DFT results

Q: What does hybrid DFT (HSE06) give for orthorhombic RbSc$_2$F$_7$ [No. 65]?
A: The computed minimum direct energy gap is 8.32 eV.

Q: What does DFT (r2SCAN) give for hexagonal Ti$_2$VB$_6$ [No. 191]?
A: The compression modulus is 272 GPa.